First-principles data

According to r²SCAN+rVV10 on rescaled r²SCAN geometries, Cl trapped at a vacancy of Nb in Nb2N (P-31m) (remark: not checked against measurements; the lowest interstitial has a host atom off its site, which may take a high barrier to reach; in the undisturbed crystal it would dissolve less, bind to vacancies more strongly and perhaps move faster) has a log10 of the vacancy-to-host-atom ratio at which half of the chlorine is trapped at 100 °C of -53.1, a log10 of the vacancy-to-host-atom ratio at which half of the chlorine is trapped at 400 °C of -29.6 and a log10 of the vacancy-to-host-atom ratio at which half of the chlorine is trapped at 800 °C of -18.7. At the harmonic transition-state theory on optB88-vdW//rev-vdW-DF2 level, the reaction Ir(hfac)(CO)2* → Ir(hfac)(CO)* + CO* on Ir(211) precovered with 1.1 hfac per nm² (1.82 nm² cell, hfac: hexafluoroacetylacetonate) (remark: the same calculation in rev-vdW-DF2 missed its lab check on clean surfaces' barriers; may be too fast, as any rise to the separated fragments isn't counted) shows a log10 of the forward rate constant in s⁻¹ at 200 °C of 12.6, a log10 of the forward rate constant in s⁻¹ at 300 °C of 12.7, a log10 of the forward rate constant in s⁻¹ at 400 °C of 12.7 and a log10 of the reactive sticking coefficient at 300 °C, neglecting site blocking by the layer of 0.0. At the r2SCAN meta-GGA level, hydrogen interstitial defect in a-Ga-Sn-O, Ga/Sn = 1/1 (charge +1, as a hydroxyl whose O is bonded to Ga at 1.87 Å, Sn at 2.07 Å, with the next O 1.78 Å from H) (remark: a learned potential made the glass; this method's wavenumbers just missed their lab check) shows an O-H stretching vibration wavenumber without anharmonic correction of 3480 cm⁻¹, a d_O-H of 0.977 Å and a q_Bader(H) of 0.65 e. At the TASK on r²SCAN geometries level, MgZnO2:Sn (space group Pmc2₁) with Sn substituting 12.5% of Mg, [Sn_Mg] = 2.6×10²¹ cm⁻³ (ordered alloy, periodic array of neutral dopants, at the undoped r2SCAN lattice, no spin-orbit coupling) (remark: not checked against measurements; the host is distorted throughout the cell; the conduction band edge is ill-defined) shows an energy of the lowest split conduction-band-edge level in the doped crystal relative to the undoped edge of -2.661 eV, a spectral weight of the lowest level of the split conduction band edge of 31 %, a conduction band edge shift ΔEc on doping (second-lowest split level) of 0.841 eV and a spectral weight of the first excited sublevel of the split conduction band minimum (CBM) of 62 %. According to rev-vdW-DF2 on r²SCAN+rVV10 geometries, the reaction Ge-O + CH3OH → Ge-OCH3 + H-O of one molecule with one Ge-O bond in GeO2 in non-crystalline form (mean over 3 typical bonds) (remark: barely checked against measurements; a learned potential made the glass; probably about 0.2 eV too low, to judge by coupled cluster on molecules; at some sites the attacked bond doesn't fully break; at some sites a higher saddle may lie on the way) has an E(TS) − E(free molecule) − E(empty glass) of 0.95 eV. At the r2SCAN meta-GGA level, interstitial H near the interface of SiO2 on the polar faces of Al0.25Ga0.75N (1.5 Å into the amorphous SiO2 from interface 1, the metal face, (0001), of Al0.25Ga0.75N against SiO2, bonded to 1 N at charge +1, bonded to 1 Al at charge -1) (remark: one site in one model; the H stays a proton, with its electrons on the stack's own atoms; its depth differs with its charge; the same calculation in HSE06 missed its lab check) shows a U_eff (q = 0) of -1.86 eV. According to ωB97M-V/SMD//B3LYP-D4, the aqueous ScCl2(H2O)-OSc(OH)2(H2O) + H2O2 reaction (Sc–O cleaved, etchant O–O bond preserved, Sc2O3 cluster model) (3 further explicit waters, etchant at 1 mol/L, a path on which the metal first binds the new group) (remark: this method missed its lab check; the metal has fewer neighbors than in many solids, so may react far more easily than its film; the metal may hold too few waters; ωB97M-V's barriers on metals are below measured ones; forms with a further bridge, which can be much lower, were left out) has a gas-phase electronic component of the free-energy barrier at 25 °C of -87.8 kJ/mol, a contribution of implicit solvation to the free energy of activation at 25 °C of 145.2 kJ/mol, a zero-point energy contribution to the Gibbs free energy of activation at 25 °C of -5.2 kJ/mol, a finite-temperature enthalpy correction to the Gibbs free energy barrier (without ZPVE) at 25 °C of -2.6 kJ/mol and an entropic contribution (−TΔS‡) to the Gibbs free energy of activation at 25 °C of 4.3 kJ/mol. According to r2SCAN meta-GGA, an O atom (bonded to 2 In, 1 Ga and 1 Zn; 3.53 Å from the defect) at interstitial H (charge -1; as a hydroxyl; nearest metals Ga at 2.4 Å, Ga at 2.8 Å, Zn at 2.8 Å, In at 2.9 Å and In at 3.1 Å) in amorphous In-Ga-Zn oxide (In:Ga:Zn = 2:3:1) (remark: such values missed their lab check; a learned potential made the glass; it may ionize in a larger cell; metals trap two of the electrons, and in HSE06 such forms are almost never as stable as charge +1; includes a lasting rearrangement of the glass) has a ¹⁷O NMR quadrupolar coupling parameter C_Q of 3.51 MHz and a quadrupole asymmetry parameter η of 0.81. According to r2SCAN meta-GGA, Ti_Ga at the Ga core of the 90° Shockley partial dislocation in As1 Ga1 (F-43m) (Burgers vector 1/6⟨112⟩, line along ⟨110⟩, glide plane (111), core structure: glide set, with the double-period reconstruction, one defect per 16.0 Å of line) (remark: this method missed its lab check in Si) has a defect–dislocation interaction energy at defect charge q = 0, with attraction counted as positive of 0.48 eV and a defect–dislocation interaction energy at defect charge q = +1, with attraction counted as positive of 0.61 eV. According to r²SCAN+rVV10, the ligand transfer F* + SnCl4 → Cl* + SnFCl3, which hands Cl to a top Si atom (originally bonded to 3 O and 1 F) on α-cristobalite SiO2(101) with 4.9 F per nm² (1.63 nm² cell) (remark: not checked against measurements) has an adsorption energy E_ads prior to reaction, with negative values for exothermic adsorption of -0.39 eV, a ΔE_rxn (separated reactants → separated products) of 0.86 eV, an energy of the adsorbed product state with respect to the separated reactants of 0.39 eV and a ΔE_des of the gaseous product of 0.47 eV. According to DFT (PBEsol), the band of the antisymmetric C-H stretch of CH3 bonded to N (the highest in wavenumber of 3 such; 3 modes per cell) at the reacting site after the step Si-H* + Hf(NMe2)4 → Si-Hf(NMe2)3* + HNMe2 on 4H-SiC(0001) surface with each topmost Si atom terminated by one H (1.0 nm² cell) (remark: the product may have lower forms) has a mean bond distance of the stretching bonds of 1.102 Å. According to r²SCAN+rVV10, bare NbN(100) following hydrogen adsorption, 2.6 × 10¹⁴ cm⁻² H added (0.78 nm² cell) has a φ of 4.27 eV and a work function change upon surface modification of 1.09 eV. According to r²SCAN+rVV10 on rev-vdW-DF2 geometries, an ordered monolayer of the thiol C8H18S (R-SH → RS* + ½ H2, R = octyl) on clean Al(111) (3.63 molecules per nm², 1 per cell) (remark: not checked against measurements; a thicker slab binds a little more weakly) has a monolayer formation energy per molecule from the uncoated substrate and the vapor (negative values favorable) of -1.82 eV. At the r²SCAN ΔSCF on r²SCAN+rVV10 geometries level, a C atom (in C6H18N3Zr; bonded to 3 H and C; one of 2 alike) of the adsorbed product of the step N-Zr(NEtMe)3* + NH3 → N-Zr(NH2)(NEtMe)2* + HNEtMe (earlier: Zr(NEtMe)4 binds at N-H and loses NEtMe as HNEtMe) on β-Si3N4(0001) termination carrying 6.0 NH2 + 6.0 NH per nm² (coverage 0.67 per nm²) (remark: not checked against measurements; the product may have lower forms) shows a ΔBE(C 1s) relative to the C bonded to 3 H and C in gaseous tetrakis(ethylmethylamino)zirconium of -1.43 eV, an initial-state part of the C 1s shift (relative to C bonded to 3 H and C in gaseous Zr(NEtMe)4) of -0.56 eV and a final-state (screening) part of the C 1s shift (relative to C bonded to 3 H and C in gaseous Zr(NEtMe)4) of -0.87 eV. At the r2SCAN meta-GGA level, the N_O defect in cubic Sc2O3 (charge +4, C1 symmetry, local vibrational mode: the highest of 2) (remark: its lab check passed, but had no case like this) shows a harmonic wavenumber shift Δν for ¹⁵N-for-¹⁴N substitution at the defect's nitrogen atom of -21.5 cm⁻¹. According to r2SCAN meta-GGA, wurtzite ZnO with gallium substituted on 4.17% of cation sites and a compensating cation-vacancy concentration of 2.08% of cation sites (stress-free, one quasi-random Zn45Ga2O48 cell, uniform polarization reversal through the layered hexagonal structure) (remark: the same calculation in r2SCAN+rVV10 missed its lab check; real films switch at far lower fields) has an ideal coercive field from the steepest point of the switching energy profile, forward of 17.9 MV/cm and a backward intrinsic coercive field (maximum-slope estimate from the switching path) of 16.7 MV/cm. At the PBEsol on r²SCAN+rVV10 geometries level, a shorted capacitor of wurtzite Al0.67Sc0.33N (0001) on W(110) and under Al(111) (8 cation planes thick, ordered alloy with zigzag chains of the rarer cation, bcc W and fcc Al strained to fit the film, abrupt single-domain model, polarized away from the top interface) (remark: the same calculation in HSE06 missed its lab check; an electrode reconstructed) shows an electron injection barrier at the electrode from which the polarization points away of 0.77 eV, a Φn (P pointing toward the interface) of 1.23 eV, a hole Schottky barrier height with polarization pointing away from the interface of 2.16 eV and a hole injection barrier at the electrode to which the polarization points of 1.70 eV. According to rev-vdW-DF2, the reaction N2H4* → 2 NH2* on Ru(0001) precovered with 1.3 dmbd per nm² (1.59 nm² cell, dmbd: 2,3-dimethylbutadiene) (remark: not checked against measurements) has a ΔE_rxn (species adsorbed separately) of -1.64 eV. At the HSE06 ΔSCF on r²SCAN+rVV10 geometries level, a C atom (in C4H12HfN2; bonded to 3 H and N; one of 4 alike) of the adsorbed product of the step O-H* + O-Hf(NMe2)3* → (O)2Hf(NMe2)2* + HNMe2 (earlier: Hf(NMe2)4 binds at O-H and loses NMe2 as HNMe2) on hydroxylated (-111) surface of monoclinic ZrO2 with 4.5 bridging OH groups per nm² (coverage 0.75 per nm²) (remark: its lab check passed, but had no case like this; the product may have lower forms) shows a BE(C 1s) relative to E_vac of the surface prior to adsorption (single-line experimental calibration) of 290.07 eV. According to r²SCAN+rVV10, the etch step *Ga + *PH2 + HCl(g) → *Ga-Cl + PH3(g) (HCl turning PH2 into PH3; once the site has reacted with 2 HCl) on GaP(110) at zero adsorbate coverage (1.25 nm² cell) (remark: not checked against measurements; a better way to the gas may need less) has a ΔE_des of the gaseous product of 1.02 eV. At the HSE06 hybrid DFT level, a Ga_Al-Li_Al pair in Al1 N1 (charge -1, spin 1/2, about Cs symmetry, nucleus: N with 3 Al at 1.82 to 1.85 Å and 1 Li at 1.95 Å, 3.31 Å from the atom with the most spin, mean of 2 alike) shows an isotropic hyperfine parameter A_iso of ¹⁴N of 2.92 MHz, a nitrogen-14 anisotropic hyperfine parameter (A∥ − a)/2 of 1.93 MHz, a spin-up minus spin-down electron count in the atom's Voronoi cell of 0.035 electrons, an integrated s spin density inside the atomic PAW sphere of 0.002 electrons and a site-projected net spin of p character (PAW sphere) of 0.025 electrons. According to ωB97X-D3(BJ), the gas-phase ligand-exchange TS for BH(CH3)2 + SiH4 → BH2CH3 + SiH3CH3 (singlet path) has a length of the breaking B–C bond of 1.82 Å, a Mayer bond order (MBO) of the B–C bond being broken of 0.60, a length of the breaking Si–H bond of 1.78 Å, a Mayer bond order (MBO) of the Si–H bond being broken of 0.33, a forming B–H bond length of 1.24 Å and a BO_Mayer(B–H) of the forming bond of 0.60. According to HSE06 hybrid DFT, the F-decorated V_O near the interface between the (100) face of orthorhombic Hf0.5Zr0.5O2 and amorphous SiO2 (5.9 Å into the orthorhombic Hf0.5Zr0.5O2 from interface 1) (remark: one site in one model; not checked against measurements) has a binding energy (positive if bound) relative to interstitial F 3.5 Å into the orthorhombic Hf0.5Zr0.5O2 (Fermi level at the VBM of orthorhombic Hf0.5Zr0.5O2) of 3.76 eV, a binding energy (positive if bound) relative to interstitial F 3.5 Å into the orthorhombic Hf0.5Zr0.5O2 (Fermi level at mid-gap of orthorhombic Hf0.5Zr0.5O2) of 3.76 eV and a binding energy (positive if bound) relative to interstitial F 3.5 Å into the orthorhombic Hf0.5Zr0.5O2 (Fermi level at the CBM of orthorhombic Hf0.5Zr0.5O2) of -0.19 eV. According to HSE06 ΔSCF on r²SCAN+rVV10 geometries, an N atom (bonded to 2 N, and to Ti of the surface) of intact adsorbed benzotriazole on pristine anatase TiO2(101) (coverage 0.86 per nm²) (remark: its lab check passed, but had no case like this) has a BE(N 1s) relative to E_vac of the surface prior to adsorption (single-line experimental calibration) of 406.39 eV. According to r2SCAN meta-GGA, As1 In1 (F-43m) (in tension along [210], other stresses relaxed) has a true stress in tension at 1% strain of 0.65 GPa, a true stress in tension at 2.5% strain of 1.63 GPa, a true stress in tension at 5% strain of 3.24 GPa, a true stress in tension at 7.5% strain of 4.76 GPa, a true stress in tension at 10% strain of 6.16 GPa and a true stress in tension at 12.5% strain of 7.39 GPa. According to HSE06 on r²SCAN+rVV10 geometries, oxygen-deficient ZrO2 in the antipolar Pbca phase, with 3.12% of oxygen sites empty and no charge compensation (clamped to the polar phase's (001) plane at +2% biaxial strain, in its own lowest orientation, Zr32O62 cell) (remark: not checked against measurements) has a calculated bandgap (counting any defect levels) of 1.80 eV. According to B3LYP-D4/C-PCM with 12 explicit outer waters, the Ge(C3H4O3)(OH)4²⁻ ion in water solution (octahedral, singlet, ligand bound by 1 alcohol O and 1 carboxyl O; ligand, in any protonation state: L-lactate) has an average of the Ge–O(alcohol) bond lengths of 1.898 Å, a mean Ge–O_carboxyl distance of 2.027 Å, a mean Ge–OH bond distance of 1.892 Å, a count of donated hydrogen bonds to outer-sphere water of 1 and a H-bond count with outer waters (solute as acceptor) of 9. At the ωB97M-V//r²SCAN+rVV10 level, CF3 adsorbed on Si(111), with one H on each top Si atom (coverage 0.87 per nm², intact) (remark: not checked against measurements; at best metastable, as a reacted form is lower in r2SCAN+rVV10; a bond of the surface opens) shows an E_ads (negative for stable adsorption) of -0.47 eV. According to r²SCAN+rVV10//rev-vdW-DF2, the formation of AlI2* and I* from AlI3* on the Al/Sc-terminated Al3Sc(111) slab with Cl preadsorbed at an areal density of 8.6 nm⁻² (1.16 nm² cell) (remark: the same calculation in rev-vdW-DF2 missed its lab check on clean surfaces' barriers; the saddle has no imaginary mode on a rigid slab) has an activation barrier relative to the adsorbed reactant of 1.07 eV. According to r2SCAN meta-GGA, C_P-doped InAlP2 (P-4m2) at 6.25% site fraction, 1.4×10²¹ C/cm³ (ordered alloy, periodic array of neutral dopants, at the undoped r2SCAN lattice, no spin-orbit coupling) (remark: not checked against measurements) has an energy of the conduction valley at 0.21 of the way from Γ to Z relative to the band edge in the undoped host of 0.134 eV, a change in the conduction valley energy at 0.21 of the Γ→Z path relative to the band edge due to doping of -0.071 eV, an EC,R − E_CBM (undoped host) of 0.267 eV and a change upon doping in the energy offset of the R conduction valley from the CBM of -0.063 eV. According to harmonic transition-state theory on rev-vdW-DF2, the dissociation of adsorbed CH2 to adsorbed CH and H on Sc/Si-terminated ScSi(010) (unit cell with c < a < b) (remark: this method missed its lab check on barriers) has a log10 of the forward rate constant in s⁻¹ at 200 °C of 4.3, a log10 of the forward rate constant in s⁻¹ at 300 °C of 5.8, a log10 of the forward rate constant in s⁻¹ at 400 °C of 6.9 and a log10 kb (s⁻¹ per site, unit coverages) at 300 °C of 3.6. At the PBEsol on r²SCAN geometries level, an additional cobalt atom in an amorphous Si-rich SiN:H matrix with 13 atomic percent hydrogen (mean over cells' lowest sites) (remark: not checked against measurements; the glass is a bond-switching model; this method may prefer other sites; charge or spin leaves the guest in some cells; inside a band) shows a (+/2+) defect level above the top of the valence band of -0.52 eV.